Pt(111) (clean surface), reaction Ru(tmm)(CO)3 → C7H5O3Ru* + H* (by C-H scission; Ru(tmm)(CO)3 = tricarbonyl(trimethylenemethane)ruthenium) at a full inhibitor layer of butanethiol (bound by BuSH → C4H9S* + ½ H2; 5.4 per nm²), less one molecule per cell,, 1.67 nm² cell / r2SCAN+rVV10 (remark: an unconfirmed saddle) / d(C–H) of the reacting pair at the TS: 1.61 Å / d(H–Pt) of the reacting pair at the TS: 1.71 Å / d(C–Pt) of the reacting pair at the TS: 2.05 Å
Si(111) whose top-layer Si atoms each carry one H, etch step (*Si)3SiH + Cl2(g) → (*Si)3SiCl + HCl(g) (Cl2 replacing H), 1.15 nm² cell / transition-state theory on HSE06-D3(BJ)//r2SCAN+rVV10 with a CCSD(T) cluster correction (remark: r2SCAN+rVV10 missed its lab check on barriers; a lower path may exist) / log10 of the rate in s⁻¹ at which a free site reacts over the barrier with the gas at 1 Torr, 25 °C: -7.3 / log10 of the rate in s⁻¹ at which a free site reacts over the barrier with the gas at 1 Torr, 250 °C: -2.8 / log10 of the rate in s⁻¹ at which a free site reacts over the barrier with the gas at 1 Torr, 600 °C: -0.3 / log10 of the surface reaction rate constant in s⁻¹ at 25 °C, from the adsorbed state: 0.3 / log10 of the surface reaction rate constant in s⁻¹ at 250 °C, from the adsorbed state: 5.6
zinc- and hafnium-codoped wurtzite AlN, with 16.7% and 16.7% of cation sites occupied, respectively, (0001) film at +3% biaxial strain, one quasi-random Al32Zn8Hf8N48 cell / HSE06 on r2SCAN+rVV10 geometries (remark: this method missed its lab check) / calculated bandgap (counting any defect levels): 3.2 eV
single gas-phase pair of neutral Kr and In atoms, lowest electronic state found / scalar-relativistic r2SCAN / highest occupied one-electron energy level at an internuclear separation of 0.3 Å: -3.81 eV / highest occupied one-electron energy level at an internuclear separation of 0.35 Å: -2.51 eV / highest occupied one-electron energy level at an internuclear separation of 0.4 Å: -1.63 eV / highest occupied one-electron energy level at an internuclear separation of 0.45 Å: -3.08 eV / highest occupied one-electron energy level at an internuclear separation of 0.5 Å: -4.00 eV / highest occupied one-electron energy level at an internuclear separation of 0.6 Å: -2.73 eV
gaseous TiCl(NH3), name: amminechlorotitanium / binary-encounter-Bethe (BEB) theory on Hartree-Fock orbitals with an ωB97M-V threshold (remark: not checked against measurements; Hartree-Fock's electronic state may differ from DFT's; a ground state's spin is unsure) / total electron-impact ionization cross section at 8 eV: 0.621 Å² / total electron-impact ionization cross section at 10 eV: 1.18 Å² / total electron-impact ionization cross section at 12 eV: 2.10 Å² / total electron-impact ionization cross section at 15 eV: 3.76 Å² / total electron-impact ionization cross section at 20 eV: 5.95 Å² / total electron-impact ionization cross section at 30 eV: 8.74 Å²
MoO₂Cl₂(ads) → MoOCl₂(ads) + O(ads) on the Mo(321) surface / optB88-vdW//rev-vdW-DF2 (remark: this method puts whole depositions too far uphill) / reaction energy E_rxn, non-interacting separate adsorbates: -0.35 eV
amorphous HfO₂ film surface with an areal OH density of 6.7/nm², reaction [C4H9S]* + Hf(OtBu)4 → OtBu* + [C4H9S]Hf(OtBu)3 (Hf(OtBu)4 = tetrakis(tert-butoxo)hafnium) at a full inhibitor layer of butanethiol (bound by BuSH + OH* → C4H9S* + H2O; 3.3 per nm²), less one molecule per cell,, 1.19 nm² cell / HSE06-D3(BJ)//r2SCAN+rVV10 (remark: not checked against measurements; one patch of a glass that a learned potential made) / overall reaction energy, separated reactants to separated products: 1.41 eV
alpha-BeO, N incorporated on the O sublattice, charge -1, no free-carrier scattering, 1e20 defects/cm³ / PBEsol (partly with r2SCAN force constants) + T-matrix and Boltzmann transport (remark: the same calculation in r2SCAN missed its lab check on dopants that give free carriers; the defect's scattering is probably a little low; the change in the bonds probably reaches beyond the atoms calculated) / mean inverse phonon lifetime at 3 THz from defect-induced force-constant changes alone: 0.034 ns⁻¹ / mean inverse phonon lifetime at 4 THz from defect-induced force-constant changes alone: 0.14 ns⁻¹ / mean inverse phonon lifetime at 6 THz from defect-induced force-constant changes alone: 0.98 ns⁻¹ / mean inverse phonon lifetime at 8 THz from defect-induced force-constant changes alone: 3.9 ns⁻¹ / mean inverse phonon lifetime at 12 THz from defect-induced force-constant changes alone: 23 ns⁻¹ / mean inverse phonon lifetime at 16 THz from defect-induced force-constant changes alone: 22 ns⁻¹
wurtzite AlN [#186], complex of a H interstitial and a native N interstitial, charge -2, atom: Al with 1 H at 1.76 Å and 4 N at 1.79 to 1.98 Å, 1.8 Å from the defect / HSE06 ΔSCF on r2SCAN geometries (remark: such values missed their lab check, which had only other elements) / ΔE_B(Al 2p) relative to the perfect crystal: -1.73 eV
gas-phase reaction [LuBr3]2 → 2 LuBr3 / PBE0-D3(BJ) (remark: not checked against measurements) / dissociation enthalpy ΔH at 298 K: 209.7 kJ/mol / entropy of reaction at 298 K and 1 bar: 179 J/(mol K)
OH-terminated a-SiO₂, 4.1 OH/nm², etch step (*O)2Si(OH)2 + H2O(g) + H2O(g) → (*O)Si(OH)3 + *OH + H2O(g) (H2O breaking the Si-O back bond, with a second H2O as the proton's relay), at a site where one Si atom starts bonded to O at 1.60, O at 1.63, O at 1.64, O at 1.64 Å, 1.45 nm² cell / ωB97M-V//r2SCAN+rVV10 with a CCSD(T) cluster correction (remark: r2SCAN+rVV10 missed its lab check on barriers; a higher saddle may lie on the way; one patch of a glass that a learned potential made; one site of one small amorphous model; the surface is metastable, as it has a lower form) / activation energy from the adsorbed state: 1.31 eV / apparent activation barrier relative to the separated reactants: 0.09 eV
amorphous In-Ga-Zn oxide (In:Ga:Zn = 5:1:6), O atom (bonded to 3 In; 2.36 Å from the defect) at interstitial H (charge -1; as a hydroxyl; nearest metals Zn at 2.4 Å, In at 2.6 Å, In at 2.8 Å, In at 2.9 Å and In at 3.1 Å) / r2SCAN meta-GGA (remark: such values missed their lab check; a learned potential made the glass; metals trap two of the electrons, and in HSE06 such forms are almost never as stable as charge +1; includes a lasting rearrangement of the glass) / ¹⁷O C_Q: 2.76 MHz / EFG asymmetry parameter η: 0.79
short-circuited TiN(111)/Pca2_1-Hf₀.₅Zr₀.₅O₂(001)/TiN(111) heterostructure with each electrode terminated by its Ti plane, 8 cation planes thick, ordered alloy, rock-salt TiN strained to fit the film, abrupt single-domain model, polarization counted from cubic fluorite, polarized from bottom to top, with one O vacancy between cation planes 4 and 5 from the bottom, on a site that is fourfold in the bulk, one per 79 Å², neutral cell, planes counted from the interface that the polarization points away from / r2SCAN+rVV10 (remark: not checked against measurements; the film became distorted at an interface) / change in band position relative to the Fermi level in cation plane 1 on introducing the defect: 0.00 eV / change in band position relative to the Fermi level in cation plane 2 on introducing the defect: -0.01 eV / change in band position relative to the Fermi level in cation plane 3 on introducing the defect: -0.01 eV / change in band position relative to the Fermi level in cation plane 4 on introducing the defect: 0.07 eV / change in band position relative to the Fermi level in cation plane 5 on introducing the defect: 0.07 eV / change in band position relative to the Fermi level in cation plane 6 on introducing the defect: -0.02 eV
a-Al₂O₃ surface covered with fluorine at 7.2 atoms/nm², reaction F* + MoOCl4 → Cl* + MoOFCl3, 1.11 nm² cell / rev-vdW-DF2//r2SCAN+rVV10 (remark: r2SCAN+rVV10 missed its lab check on barriers; a lower path may exist; includes a rearrangement of the surface; one patch of a glass that a learned potential made; the slab has a lower form) / activation barrier from the adsorbed state: 1.07 eV
CH₃C(C)CHC(C)CH₃* → CH₃C(C)CH* + CH₃CC* on Ru(0001) precovered with 3.9 N atoms/nm², 1.02 nm² cell / harmonic transition-state theory on optB88-vdW//rev-vdW-DF2 (remark: the same calculation in rev-vdW-DF2 missed its lab check on clean surfaces' barriers; the layer rearranges into a higher form than its reference, and a lower one may exist; the search may have missed a lower arrangement of the layer) / log10 of the forward rate constant in s⁻¹ at 200 °C: -2.4 / log10 of the forward rate constant in s⁻¹ at 300 °C: 0.4 / log10 of the forward rate constant in s⁻¹ at 400 °C: 2.4 / log₁₀(k_−1/s⁻¹), reverse step, per site with θ = 1 for each reacting adsorbate, T = 300 °C: 6.3
amorphous In-Ga-Zn oxide (In:Ga:Zn = 4:2:3), O atom (bonded to 2 In and 2 Zn at 1.92 to 2.13 Å), defect-free, quenched sample 2 / r2SCAN with semicore states (remark: such values missed their lab check; a learned potential made the glass) / ¹⁷O C_Q: -0.84 MHz
zinc- and titanium-codoped wurtzite GaN, with 16.7% and 16.7% of cation sites occupied, respectively, (0001) film at +2% biaxial strain, one quasi-random Ga32Zn8Ti8N48 cell, single domain / r2SCAN+rVV10 (remark: not checked against measurements) / C11: 289 GPa / C12: 115 GPa / C13: 105 GPa / C33: 277 GPa / C44: 84 GPa
amorphous TiO₂ film surface with an areal OH density of 4.1/nm², reaction [C2H3O2]* + Ru(tmm)(CO)3 → [C2H3O2]Ru(tmm)(CO)2* + CO (Ru(tmm)(CO)3 = tricarbonyl(trimethylenemethane)ruthenium) at a full inhibitor layer of acetic acid (bound by AcOH + OH* → C2H3O2* + H2O; 4.1 per nm²), less one molecule per cell,, 1.46 nm² cell / rev-vdW-DF2//r2SCAN+rVV10 (remark: not checked against measurements; an unconfirmed saddle; one patch of a glass that a learned potential made) / ΔE_TS (vs. separated reactants): 1.31 eV / activation barrier from the adsorbed state: 2.00 eV
an isolated pair of neutral Ar and Se atoms, lowest electronic state found, head-on collision, by centre-of-mass energy / scalar-relativistic LDA (remark: not checked against measurements) / distance of closest approach at 1000 eV: 0.526 Å / distance of closest approach at 3000 eV: 0.3529 Å
amorphous indium zinc oxide (2:1 In:Zn) with one O replaced by F, at an O site originally bonded to In at 2.10 Å, In at 2.18 Å, In at 2.26 Å, In at 2.26 Å / DD-PBE0 (remark: a learned potential made the glass; not checked against measurements; one site in one model) / reaction energy for filling the oxygen vacancy with ½F₂ (charge state 0 → +1, Fermi level at the CBM, negative if favorable): -4.58 eV / reaction energy for filling the oxygen vacancy with ½F₂ (charge state +2 → +1, Fermi level at the CBM, negative if favorable): -4.38 eV
thermal ALD of Ir on Ir(111) from Ir(C2H4)2Cp, then NH3, then H2, doses: 10 Pa for 2 s then 100 Pa for 10 s then 100 Pa for 10 s, with 5 s purges / a mean-field microkinetic model on rev-vdW-DF2 (worse than guessing on published processes) (remark: this model missed its lab check; the model has no sink for the precursor's carbon, so any that stays limits growth; no sign that the precursor is stable; rests on which adsorbates are assumed to crowd each other; the precursor may go on decomposing, so the real window may end far lower; the film may be impure) / atomic layer deposition window, upper temperature (scanned 50–400 °C): 400 °C
amorphous SiO2 with one OH group to six Si (modelled as Si36O75H6), one Ne atom / PBE0-D3(BJ) on r2SCAN+rVV10 geometries (remark: not checked against measurements; the glass is a bond-switching model; in some cells the top is approximate, as no saddle converged) / median of E_TS − E_gas for permeation over 5 cells (TS: highest point of the easiest path through the glass, gas: free-gas reference state): 0.44 eV / median migration energy E_m of 5 model cells (deepest site to the peak of the lowest-barrier path across the glass): 0.53 eV
free-standing (1̄01) slab of monoclinic (P21/c) Hf₀.₅Zr₀.₅O₂ with 8 cation layers, Hf and Zr in alternate planes, with 1 × (O added as a peroxide) on each face per 35 Å² cell / HSE06 on r2SCAN+rVV10 geometries (remark: this method missed its lab check; the k-mesh can miss a band edge) / ionisation energy I from bulk E_v at the face with higher E_vac: 9.09 eV / ionisation energy I from bulk E_v at the face with lower E_vac: 7.83 eV
ScBr₃/Al(CH₃)₃/H₂ thermal ALD of Al₃Sc (dosed in that order) on Al/Sc-terminated Al₃Sc(111), doses: 10 Pa for 2 s then 100 Pa for 10 s then 100 Pa for 10 s, with 5 s purges / a mean-field microkinetic model on RPBE//rev-vdW-DF2 (worse than guessing on published processes) (remark: this model missed its lab check; saturation is unsure, as dense layers rebuild the surface; no growth of Al3Sc; that may be false, as this functional puts deposition too far uphill) / net Al GPC at 100 °C: 0.00 atoms/nm² / net Sc GPC at 100 °C: 0.00 atoms/nm²